{"compound": "gallium mononitride (GaN)", "system": "boron-for-gallium substitution neighboring a fluorine interstitial, charge 0, spin 1/2, about Cs symmetry, nucleus: Ga with 4 N at 1.90 to 1.96 Å, 4.41 Å from the atom with the most spin, mean of 2 alike", "method": "r2SCAN on HSE06 geometries", "nuclear quadrupole coupling constant (NQCC) of gallium-69 [MHz]": 6.98, "net spin within the atom's Voronoi cell [electrons]": 0.006}